- Ga₄O₃ in C2/c, #15: r²SCAN V/N 15.1 A^3/atom
- CuFeO(OH)₂F in P1, #1: r²SCAN+U+rVV10 V/N 8.5 A^3/atom